Task: estimate the HSE06 hybrid DFT result for SnHg2Ag3CsAs4Te2Se10 [C2, No. 5].
Answer: theoretical electronic band gap 1.68 eV

Q: What does HSE06 hybrid DFT give for VAl3O7 [R3m, No. 160] (temperature: 300)?
A: The lattice thermal conductivity (LTC) along the highest-LTC direction, HSE06-BTE, 300 K is 9.62 W/(m·K), the directionally averaged lattice thermal conductivity κL of the isotopically pure crystal at 300 K from the HSE06 phonon BTE is 9.55 W/(m·K), the HSE06-BTE ratio of four-phonon to total scattering for heat-conducting modes at T = 300 K is 17.5 %, the κ-weighted median phonon MFP (HSE06, BTE, 300 K) is 34.7 nm, the κL along a at 300 K (HSE06, BTE) is 9.51 W/(m·K) and the lattice thermal conductivity along the b axis at 300 K from the Boltzmann transport equation with HSE06 is 9.51 W/(m·K).

Q: What does HSE06, with r2SCAN's spin-orbit correction give for Ge3O3N2 [Cmc21, No. 36] (wavelength: 248, thickness: 2000, diameter: 50, bias: 3, gap: HSE06, bands: hse06)?
A: The theoretical energy gap of the photodiode's absorbing layer is 3.55 eV.

Q: What does r2SCAN+rVV10 give for PrNdTe2 [P4/mmm]?
A: The mass density is 6.99 g/cm^3, the formation energy with respect to competing phases is 1 meV per atom and the N(EF) is 0.56 per eV per atom.

Task: estimate the r2SCAN+U result for Pb2FeNbO6 [R3].
Answer: max. atomic moment 3.95 Bohr magnetons, saturation magnetic polarisation Js 0.00 T and magnetic energy difference ΔE = E_other − EFM (lowest-energy other order) -19 meV per magnetic atom
Measurements on PbFe0.5Nb0.5O3 (alloy, rhombohedral perovskite, R3) find an ordered moment of 0.8 μB (polycrystal, for Fe, 77 K, neutron diffraction).

Q: What does r2SCAN+U give for CaV3O8 [P21/m]?
A: The magnetic moment per atom is 0.00 μ_B/atom.

Task: estimate the r2SCAN+rVV10 result for Hf3TeSe2 [P-62m, No. 189].
Answer: shear modulus μ 76 GPa and Young's modulus 190 GPa

Q: What does r2SCAN meta-GGA give for Ba8PtHf7O24 [P-3m1]?
A: The volume per atom is 14.8 Å3/atom.